ScPdCuSn (No. 216) / r2SCAN+SOC / volume 17 Å³/atom
Sc6Al2CO (No. 225) / TM / volume 17 Å³/atom